First-principles data

formula & case & method & remark & shear domain wall width (Frenkel-Kontorova model) [nm] \\
\hline
bilayer α-In2Se3 with oppositely polarized layers (tetrahedral sides inward) sliding from AcBbA BcCaB into AcBbA CaAbC registry & anion sites in capitals, lowest plane first, at a biaxial strain of +4% & rev-vdW-DF2 & the same calculation in r2SCAN+rVV10 missed its lab check; sensitive to the choice of valence shells & 2.83 \\
parallel bilayer WS2 on the sliding pathway with initial state AbA BcB and final state AbA CaC & anion sites in capitals, lowest plane first, at a biaxial strain of +4% & r²SCAN+rVV10 & this method missed its lab check & 3.91 \\
R-type BN bilayer whose stacking order changes from Ab Bc to Ab Ca as one layer slides over the other & anion sites in capitals, lowest plane first, at a biaxial strain of -2% & rev-vdW-DF2 & the same calculation in r2SCAN+rVV10 missed its lab check; sensitive to the choice of valence shells & 7.17 \\